Formula & Symmetry & System & Method & Remark & Result \\
\hline
h-BN & P63/mmc & Al on B's site next to B on N's site, at the measured lattice, charge +2, atom: N with 4 B at 1.54 to 1.63 Å, 1.6 Å from the defect & PBEsol ΔSCF on r2SCAN geometries & such values missed their lab check & core-level N 1s binding-energy shift (relative to the perfect crystal) 3.03 eV \\
a free-standing (-111) film of 6 cation layers cut from monoclinic (P21/c) HfO2 & - & with 2 H2O taken up on each face, doped with 2 Al for Hf and 1 O vacancy per 44 Å² cell, dopants in the middle layers & r2SCAN+rVV10 & not checked against measurements & mean effective coordination number of Al 4.75; mean bond length of Al 1.863 Å; mean Bader charge of Al 2.50 e; shortest distance from Al to Al 3.27 Å; shortest distance from Al to O vacancy 2.17 Å; mean change in the bond vectors far from the dopants 0.05 Å \\
aqueous-phase scission of the silicon–oxygen bond in SiF$_{3}$-OSiH$_{3}$ (a molecular model for SiO$_{2}$) by the F⁻ ion & - & no additional explicit waters, 1 M etchant, associative pathway & ωB97M-V/SMD//B3LYP-D4 & this method missed its lab check; no saddle was found, so a constrained structure stands in for it; with so few waters the separated reactants lie too high, so the etchant seems too reactive & electronic energy of the second transition state relative to the separated reactants (Si-O breaks) 10.0 kJ/mol \\
IrSi & Pnma, no. 62 & vacancy-mediated Ge diffusion, Si-site species + V_Si pair, cell setting b < a < c, chemical-potential range cut off by elemental precipitation or spontaneous vacancies, stability against other compounds not imposed & RPBE on r2SCAN geometries & the same calculation in r2SCAN missed its lab check; diffusion in real samples may be far faster & activation energy of diffusion with equilibrium vacancies (Ir-rich) 3.04 eV; activation energy of diffusion with equilibrium vacancies (Si-rich) 4.37 eV \\
(110)-oriented CuCl surface & - & reaction Cu* + Cl* + Hacnac(g) → Cu(acnac)* + HCl(g) (acnac = 4-iminopent-2-en-2-olate) at a top Cu atom (originally bonded to 3 Cl), surface unit cell of 1.60 nm² & RPBE//r2SCAN+rVV10 & not checked against measurements; the whole slab distorted, so it may not be the real surface & reaction energy of the ligand's uptake 1.27 eV \\
MeOH adsorbed on bare rutile GeO2(110) & - & molecular adsorption, coverage 0.93 nm⁻² & r2SCAN+rVV10 & - & net Bader charge on the adsorbate 0.09 e; vacuum level shift on adsorption -0.82 eV \\
NH$_{2}$/NH-terminated β-Si$_{3}$N$_{4}$(0001) (6.0 NH$_{2}$ nm⁻², 6.0 NH nm⁻²) & - & band of the wag of NH2 bonded to Hf and Si (one mode per cell) at the reacting site after the step N-Hf(NH2)(NMe2)2* + NH3 → N-Hf(NH2)2(NMe2)* + HNMe2 (earlier: Hf(NMe2)4 binds at N-H and loses NMe2 as HNMe2, then NH3 replaces the grafted group's NMe2 with NH2, releasing HNMe2), 1.5 nm² supercell & DFT (PBEsol) & such values missed their lab check in r2SCAN+rVV10; another conformer than in r2SCAN+rVV10; the product may have lower forms & harmonic wavenumber 785 cm-1 \\
YAG (Al$_{5}$Y$_{3}$O$_{12}$) & - & Au dopant on an Y site & hybrid DFT (HSE06) & - & emission width at 300 K (hole capture at charge -2) 0.69 eV \\